Calculated properties

At the RPBE level, the impurity-diffusion jump of one iron atom into a neighboring tungsten vacancy in W in No. 229 (2.74 Å jump with fractional vector 0.5, 0.5, 0.5) (remark: not checked against measurements) shows a migration barrier of 0.88 eV.